Computed values

Tm4Pt17Al3 in Pmmm (element: Al) was studied in r²SCAN, with a core hole, where its average Al 2p3/2 binding energy (core-hole method) equals 73.08 eV and its range of Al 2p3/2 core-level binding energies across sites equals 0.62 eV.

Al1 Ir2 Li5 Si2 in #160 (element: Al) was studied in r²SCAN, with a core hole, where its average Al 2p3/2 binding energy (core-hole method) equals 72.72 eV and its range of Al 2p3/2 core-level binding energies across sites equals 0.00 eV.

Within r²SCAN, with a core hole, Al1 B6 Tm2 in #55 (element: Al) is found to have an average Al 2p3/2 binding energy (core-hole method) of 73.15 eV and a range of Al 2p3/2 core-level binding energies across sites of 0.00 eV.